Co3Ni5 (P2/m)
functional: r2SCAN
computed band-gap energy: 0.0 eV

monoclinic Pt3HfS8 (C2/m, #12), nanosheet, layer count 2
functional: HSE06+D3
computed band-gap energy: 1.8 eV

monoclinic Sn2In5 (001) surface (C2/m, #12), slab thickness = 22.1 Å
functional: HSE06
computed band-gap energy: 0.0 eV

TaRuSi (P21/m), (010) surface, 3.7 Å film
functional: HSE06
computed band-gap energy: 0.0 eV
experimental value: bulk TaRuSi (oI36, Ima2): band gap 0 eV (a metal, no gap)